DFT results

SrFe2P4 (space group I4/mmm), zinc-on-iron substitution, 1 in 8 by optB88-vdW -> density of states within about 0.4 eV of the Fermi energy 0.581 states/eV per atom, electron spin polarization in an energy window around EF -7.05 %, cell spin magnetic moment 2.437 Bohr magnetons, max. atomic spin moment ms 0.645 Bohr magnetons